Computed values

According to r2SCAN meta-GGA, HfPdAs [P-62m] has a mean interband ε2 from 800 to 2500 nm of 26.
According to r2SCAN+rVV10, Ag3SnTe4 [I-42m] has a mean interband ε2 from 800 to 2500 nm of 6.4.
According to r2SCAN meta-GGA, Pd6In2B [P4/mmm] has a mean interband ε2 from 800 to 2500 nm of 47.
At the r2SCAN meta-GGA level, Mg3HfZr3 [P63/m] shows a mean interband ε2 from 800 to 2500 nm of 46.
According to r2SCAN meta-GGA, FePt2 [I4/mmm] has a mean interband ε2 from 800 to 2500 nm of 36.
According to r2SCAN meta-GGA, RhRuO4 [Cmmm] has a mean interband ε2 from 800 to 2500 nm of 24.
According to r2SCAN meta-GGA, Sc5IrAl4 [P4/mmm] has a mean interband ε2 from 800 to 2500 nm of 18.
According to r2SCAN meta-GGA, Sc2TiAlN [P4/mmm] has a mean interband ε2 from 800 to 2500 nm of 14.
According to r2SCAN+rVV10, Sr2PtP [P21/m] has a mean interband ε2 from 800 to 2500 nm of 7.6.
According to r2SCAN meta-GGA, Nb2Ni2Zn [P4/mbm] has a mean interband ε2 from 800 to 2500 nm of 40.
According to r2SCAN meta-GGA, ScW2Al4 [I4/mmm] has a mean interband ε2 from 800 to 2500 nm of 31.
At the r2SCAN meta-GGA level, ScCoRuP2 [I-4m2] shows a mean interband ε2 from 800 to 2500 nm of 30.
According to r2SCAN meta-GGA, Ni [P63/mmc] has a mean interband ε2 from 800 to 2500 nm of 44.
At the r2SCAN meta-GGA level, LaZn2Sb2 [Cmcm] shows a mean interband ε2 from 800 to 2500 nm of 25.
At the r2SCAN meta-GGA level, LaCu4AsP2 [P4/nmm] shows a mean interband ε2 from 800 to 2500 nm of 8.8.
According to r2SCAN meta-GGA, Na2Li5Sn4 [R-3m] has a mean interband ε2 from 800 to 2500 nm of 14.
According to r2SCAN meta-GGA, Y2AuZn16 [R3m] has a mean interband ε2 from 800 to 2500 nm of 51.
At the r2SCAN+rVV10 level, Y8As3PTe4 [R-3m] shows a mean interband ε2 from 800 to 2500 nm of 4.3.
According to r2SCAN meta-GGA, Dy5NiPb3 [P63/mcm] has a mean interband ε2 from 800 to 2500 nm of 28.
According to r2SCAN meta-GGA, MgTi2In3 [P4/mmm] has a mean interband ε2 from 800 to 2500 nm of 39.
At the r2SCAN meta-GGA level, Hf2TiB2 [Immm] shows a mean interband ε2 from 800 to 2500 nm of 37.
At the r2SCAN+rVV10 level, Ag2SbS3 [Imm2] shows a mean interband ε2 from 800 to 2500 nm of 9.9.
At the r2SCAN meta-GGA level, Ca3ZrNb2N6 [C2/m] shows a mean interband ε2 from 800 to 2500 nm of 2.0.
According to r2SCAN meta-GGA, ThCoSiC [P4/nmm] has a mean interband ε2 from 800 to 2500 nm of 14.